SCAN+rVV10 run on Ti2BAs (No. 63) finished: electronic DOS in a window of about ±0.2 eV centered on the Fermi energy = 0.435 states/eV per atom
PBEsol run on YIr2GeP (No. 107) finished: electronic DOS in a window of about ±0.2 eV centered on the Fermi energy = 0.350 states/eV per atom
LDA run on Ru2Ni2Cu2AlGa (No. 99) finished: electronic DOS in a window of about ±0.2 eV centered on the Fermi energy = 0.989 states/eV per atom
WC run on TiFe2Al (No. 123), biaxially strained by -0.75% in the (100) plane finished: electronic DOS in a window of about ±0.2 eV centered on the Fermi energy = 1.246 states/eV per atom, mean carrier speed at the Fermi energy = 1.931 10⁵ m/s, spin polarization around the Fermi energy = -12.64 %, largest single-site spin moment (m_max) = 0.092 μ_B
MGGAC run on IrRh2Fe3Pt2 (No. 69) finished: electronic DOS in a window of about ±0.2 eV centered on the Fermi energy = 0.480 states/eV per atom, spin polarization around the Fermi energy = 3.23 %, largest single-site spin moment (m_max) = 3.271 μ_B
PBEsol run on Sr2HfPbSe6 (No. 99) finished: electronic DOS in a window of about ±0.2 eV centered on the Fermi energy = 0.403 states/eV per atom
r²SCAN+rVV10 run on TaNb6 (No. 139), biaxially strained by +0.8% in the (001) plane finished: electronic DOS in a window of about ±0.2 eV centered on the Fermi energy = 1.484 states/eV per atom
HSEsol run on HfIr7 (Fm-3m) finished: electronic DOS in a window of about ±0.2 eV centered on the Fermi energy = 0.417 states/eV per atom
r²SCAN+SOC run on YSc2Ge4 (No. 71) finished: electronic DOS in a window of about ±0.2 eV centered on the Fermi energy = 0.340 states/eV per atom
TASK run on HfZrTaS6 (No. 156) finished: electronic DOS in a window of about ±0.2 eV centered on the Fermi energy = 0.258 states/eV per atom
PBEsol run on V4FeTe4 (No. 87) finished: electronic DOS in a window of about ±0.2 eV centered on the Fermi energy = 0.598 states/eV per atom, spin polarization around the Fermi energy = 10.53 %, largest single-site spin moment (m_max) = 1.693 μ_B
WC run on ReCo3 (No. 194) (remark: doubtful) finished: electronic DOS in a window of about ±0.2 eV centered on the Fermi energy = 1.191 states/eV per atom
PBEsol run on Ag4Cu5 (No. 139) finished: electronic DOS in a window of about ±0.2 eV centered on the Fermi energy = 0.313 states/eV per atom
HSE06+D3(BJ) run on V3Se2Te4 (P3m1), on the lattice of Mo3Se2Te4 finished: electronic DOS in a window of about ±0.2 eV centered on the Fermi energy = 0.089 states/eV per atom, spin polarization around the Fermi energy = -49.69 %, largest single-site spin moment (m_max) = 1.437 μ_B
OFR2 run on Hf3Ta3Si4 (Amm2), -2% uniaxial strain along [100] finished: electronic DOS in a window of about ±0.2 eV centered on the Fermi energy = 0.297 states/eV per atom
HSE06 run on Sc5BiSe4 (No. 71), biaxially strained by +1% in the (001) plane finished: electronic DOS in a window of about ±0.2 eV centered on the Fermi energy = 0.463 states/eV per atom
TPSS run on rhodplumsite (Rh3Pb2S2), biaxially strained by -0.8% in the (0001) plane finished: electronic DOS in a window of about ±0.2 eV centered on the Fermi energy = 0.512 states/eV per atom
v2-sregTM run on Ti4GeC2Se (No. 187) finished: electronic DOS in a window of about ±0.2 eV centered on the Fermi energy = 0.411 states/eV per atom
PBEsol run on Ti4Mo3 (No. 12) finished: electronic DOS in a window of about ±0.2 eV centered on the Fermi energy = 1.309 states/eV per atom
PBEsol run on ScCuPb (No. 189), biaxially strained by +1.6% in the (10-10) plane finished: electronic DOS in a window of about ±0.2 eV centered on the Fermi energy = 0.235 states/eV per atom, E(ε) − E(0) = 4.356 meV per atom, mean in-plane stress (negative in compression) = 2.353 GPa
PBEsol run on Pt3Pd5 (I-4m2) finished: electronic DOS in a window of about ±0.2 eV centered on the Fermi energy = 1.845 states/eV per atom
HISS run on Nb7Ru (Im-3m), +1.5% uniaxial strain along [001] finished: electronic DOS in a window of about ±0.2 eV centered on the Fermi energy = 0.928 states/eV per atom, E(ε) − E(0) = 2.123 meV per atom, tension-positive uniaxial stress = 2.841 GPa
r²SCAN run on PdCo2Sn4 (No. 12), (100) biaxial strain, ε∥ = +1.6%, ε⊥ = 0 finished: electronic DOS in a window of about ±0.2 eV centered on the Fermi energy = 0.618 states/eV per atom, E(ε) − E(0) = 7.889 meV per atom, mean in-plane stress (negative in compression) = 4.046 GPa
HSE06 run on Ni3Ag2In (No. 5), at 5 gigapascals finished: electronic DOS in a window of about ±0.2 eV centered on the Fermi energy = 0.380 states/eV per atom